{"formula": "triclinic Be4Sn4P4Bi3Sb", "sg": "P1", "xc": "r2SCAN meta-GGA", "energy of mixing ΔE_mix (reference states: BeSnPBi and BeSnPSb, both in space group Cc) [meV atom⁻¹]": 1.131}
{"formula": "Be2Sn2P2BiSb", "sg": "P1", "xc": "AM05", "remark": "doubtful: it includes the strain energy of another functional's geometry", "energy of mixing ΔE_mix (reference states: BeSnPBi and BeSnPSb, both in space group Cc) [meV atom⁻¹]": 1.132}